Simulation summary

Within PBEsol, trigonal ordered Cd₀.₅Zn₀.₅Te [P3m1] is found to have a volume of 31 Å³ per atom.